LaIrSb (P6_3/mmc, no. 194), constrained to the LaNiSb lattice by WC -> DOS within ~0.2 eV of EF 0.961 states/eV per atom
wurtzite MgSe, [11-20] axis strained uniaxially by -0.75% by HSE -> calculated minimum direct energy gap 3.694 eV; vs expt.: unstrained MgSe (zinc blende, F-43m): band gap 4.05 eV (300 K)
Al4PN3 (P-43m, no. 215) by PET-MAD-S 1.6 (machine-learned potential) -> average κL at 300 K 92.07 W/m·K, mean κ_lat of the monoisotopic crystal at T = 300 K 92.10 W/m·K
Ag2HfCl6 (P-31m, no. 162) by rVV10 -> shear modulus (VRH average) 5.50 GPa, Young's modulus (Voigt–Reuss–Hill average) 15.11 GPa, elastic modulus C11 39.06 GPa, elastic modulus C12 23.47 GPa, elastic modulus C13 9.29 GPa, elastic modulus C33 26.73 GPa
CdHgZn4Te6 (P3m1, no. 156) by Stillinger-Weber (force field) -> average volume per atom 30.1 Å^3/atom
PtGe2 (Fm-3m, no. 225), constrained to the PtSn2 lattice by GGA-PBEsol (remark: without LO-TO splitting) -> highest-frequency Γ mode without LO–TO splitting 82 1/cm
Y2NiZn (P4/mmm, no. 123) by GGA-PBEsol -> heat of formation -0.36 eV/atom
TaMo3CN (Cm, no. 8) by DFT-LDA -> DOS within ~0.2 eV of EF 0.566 states/eV per atom
MoSi2-type Ti2Zn by GGA-PBEsol -> wavenumber of the lowest-lying optical phonon at the Brillouin zone centre (negative if imaginary) 191.9 1/cm, ab-plane electron-phonon resistivity at 300 K 47.60 μΩ-cm, phonon-limited electrical resistivity ρc at 300 K 51.28 μΩ-cm, electron-phonon interaction constant lambda 0.673, electron mean free path at 300 K 2.279 nm
Al4BP5 (R3m, no. 160) by DD-RSH-CAM -> calculated minimum direct energy gap 1.933 eV
RhAl4 (R-3m, no. 166) by r²SCAN -> wavenumber of the lowest-lying optical phonon at the Brillouin zone centre (negative if imaginary) 99.54 1/cm
A15 Nb3Ir by rev-vdW-DF2 -> heat of formation -0.40 eV/atom
LiBiS (P2_1/m, no. 11) by r2SCAN+rVV10 -> avg. 1NN shell distance (Bi site) 2.547 Å
In2GaAlAs3P (Cm, no. 8), under biaxial strain of +2% in the (001) plane, other dimensions fixed by HSE -> average distance from each atom to its closest neighbor 2.491 Å, min. In–1NN distance 2.587 Å, maximum first-shell bond length around indium 2.683 Å
In2Al5Sb7 (R3m) by GGA-PBEsol -> transverse wave speed cT in a polycrystalline solid 2.364 km s⁻¹, θD from elastic constants 250.5 K
Sn2PtSe5S (Cm, no. 8) by r2SCAN+rVV10 -> density 6.421 g/cm^3, average distance from each atom to its closest neighbor 2.507 Å, a-axis lattice constant 6.484 Å, b-axis lattice constant 11.25 Å, unit cell dimension c 6.093 Å, interaxial angle β in the conventional cell 91.37 deg
PtCoGeSi (Pmn2_1, no. 31) by GGA-PBEsol -> DOS within ~0.2 eV of EF 0.215 states/eV per atom, shear modulus (VRH average) 88.03 GPa, Young's modulus (Voigt–Reuss–Hill average) 228.1 GPa, polycrystalline Poisson's ratio ν (Hill average) 0.296, longitudinal wave velocity of the polycrystalline aggregate 5.339 km s⁻¹, transverse wave speed cT in a polycrystalline solid 2.875 km s⁻¹
Ba2AlIn3Se4Te4 (Pm, no. 6) by GGA-PBEsol -> hole effective mass mh* harmonically averaged over directions 0.736 mₑ, shear modulus (VRH average) 12.21 GPa, Young's modulus (Voigt–Reuss–Hill average) 31.26 GPa, ω_max(Γ) of the simulation cell 334.2 1/cm, BaAl2Se2Te2–BaIn2Se2Te2 mixing energy (Cccm endmembers as reference) 3.967 meV per atom, polycrystalline Poisson's ratio ν (Hill average) 0.280
BaSrSn2N4 (I-4, no. 82), [110] axis strained uniaxially by -1% by r²SCAN -> strain-induced change in total energy 0.233 meV per atom, applied uniaxial stress (σ > 0 for tension) -0.415 GPa
CsKFeGeTe4 (I222, no. 23) by r²SCAN -> magnetic moment per atom 0.50 μB per atom
MnGaGe (Fmmm, no. 69) by GGA-PBEsol -> DOS within ~0.4 eV of EF 0.574 states/eV per atom, spin polarization P close to the Fermi level -42.32 %, maximum site-projected spin moment 1.728 Bohr magnetons; vs expt.: MnGaGe (Cu2Sb type, P4/nmm): ordered moment 1.66 μB (for Mn, M(I) site)
Mg3Zn3Y4Mn2 (I4/mmm, no. 139) by PET-OMat-S (machine-learned potential) -> heat of formation -0.03 eV/atom
Hf2SnTiO8 (Cmm2, no. 35) by HSE -> average volume per atom 11.9 Å^3/atom
Sr2InSbO6 (C2/m, no. 12) by MACE-MPA-0 (machine-learned potential) -> average volume per atom 13.9 Å^3/atom